Relaxed structures from a DFT study of the gas-phase protolysis Mo(N(CH3)2)4 + (CH3)2NNH2 → Mo(CH3N(CH3)NH)(N(CH3)2)3 + HN(CH3)2

They can include metastable forms and fragments. Learned potentials proposed many of the starting structures.

A free molecule (8 C, 25 H, 1 Mo and 5 N atoms, singlet), relaxed in ωB97X-D3(BJ):
39
pbc="F F F"
Mo 0.192 -0.17 -0.074
C -1.567 0.921 -2.698
H -1.269 1.222 -3.718
H -2.468 1.481 -2.402
H -1.786 -0.153 -2.693
N -0.488 1.18 -1.744
C -0.09 2.587 -1.749
H 0.297 2.879 -2.744
H -0.954 3.223 -1.51
H 0.687 2.744 -0.989
N 0.608 0.291 -1.976
H 1.433 0.811 -2.265
C 1.8 -2.605 -0.549
H 0.786 -2.95 -0.797
H 2.387 -2.563 -1.487
H 2.273 -3.36 0.108
N 1.738 -1.307 0.106
C 3.07 -0.802 0.4
H 3.597 -1.457 1.121
H 3.008 0.206 0.835
H 3.697 -0.748 -0.512
C 0.94 0.751 2.677
H 0.183 0.582 3.468
H 1.609 1.559 3.033
H 1.535 -0.168 2.579
N 0.322 1.096 1.405
C -0.558 2.241 1.561
H -1.284 2.086 2.384
H 0.005 3.167 1.793
H -1.136 2.414 0.643
C -1.292 -2.4 1.221
H -0.244 -2.637 1.456
H -1.815 -2.176 2.172
H -1.762 -3.308 0.794
N -1.361 -1.285 0.29
C -2.737 -0.914 0.019
H -3.297 -0.713 0.955
H -2.781 -0.005 -0.595
H -3.279 -1.717 -0.52

A free molecule (8 C, 25 H, 1 Mo and 5 N atoms, triplet), relaxed in ωB97X-D3(BJ):
39
pbc="F F F"
Mo -0.098 -0.242 -0.107
C 3.184 -0.874 0.405
H 3.136 -0.572 -0.648
H 3.701 -0.093 0.985
H 3.752 -1.82 0.485
N 1.819 -1.035 0.903
C 1.769 -1.436 2.305
H 0.719 -1.487 2.623
H 2.247 -2.424 2.453
H 2.295 -0.696 2.925
N 1.031 -1.855 0.048
H 0.972 -2.822 0.348
C -2.762 0.197 -1.53
H -2.708 0.519 -2.593
H -3.772 -0.236 -1.382
H -2.691 1.105 -0.911
N -1.716 -0.738 -1.187
C -1.708 -1.89 -2.059
H -0.906 -2.588 -1.774
H -1.546 -1.615 -3.125
H -2.669 -2.444 -2.014
C 1.703 2.016 -0.796
H 1.378 3.075 -0.785
H 2.002 1.752 0.23
H 2.606 1.957 -1.437
N 0.648 1.14 -1.264
C 0.222 1.475 -2.609
H -0.223 2.488 -2.661
H -0.521 0.752 -2.967
H 1.08 1.457 -3.311
C -0.356 1.196 2.459
H 0.713 1.274 2.207
H -0.761 2.226 2.511
H -0.432 0.76 3.476
N -1.058 0.395 1.473
C -2.475 0.294 1.765
H -2.636 -0.098 2.789
H -2.982 1.279 1.71
H -2.959 -0.391 1.058

The products' complex (10 C, 32 H, 1 Mo and 6 N atoms, singlet), relaxed in ωB97X-D3(BJ):
49
pbc="F F F"
Mo 0.333 -0.357 0.013
C 0.415 -0.998 -2.913
H 1.082 -0.124 -2.885
H -0.282 -0.865 -3.765
H 1.036 -1.889 -3.135
N -0.288 -1.135 -1.658
C -1.12 -2.321 -1.596
H -1.886 -2.316 -2.397
H -0.524 -3.25 -1.701
H -1.644 -2.369 -0.63
C 2.6 1.51 -0.802
H 3.551 1.074 -1.169
H 2.841 2.518 -0.408
H 1.933 1.628 -1.667
N 1.994 0.658 0.194
C 2.84 0.529 1.368
H 2.375 -0.137 2.108
H 3.013 1.512 1.85
H 3.833 0.111 1.109
C 0.458 -2.824 1.861
H 1.152 -2.937 2.719
H -0.485 -2.407 2.241
H 0.238 -3.846 1.491
N 1.022 -1.992 0.82
C 2.218 -2.604 0.268
H 2.003 -3.592 -0.187
H 2.651 -1.958 -0.512
H 2.994 -2.763 1.043
C -0.908 1.945 -2.241
H 0.02 2.115 -2.81
H -1.572 2.814 -2.41
H -1.392 1.042 -2.634
N -0.606 1.749 -0.825
C -0.131 2.986 -0.198
H 0.739 3.379 -0.74
H 0.177 2.779 0.835
H -0.912 3.77 -0.195
C -3.458 0.114 1.077
H -3.4 -0.432 0.124
H -4.298 0.825 1.033
H -3.658 -0.619 1.888
N -2.208 0.831 1.289
C -2.238 1.613 2.515
H -2.375 0.969 3.411
H -1.288 2.154 2.624
H -3.064 2.34 2.481
N -1.12 -0.088 1.301
H -1.472 1.521 -0.33
H -1.19 -0.659 2.145
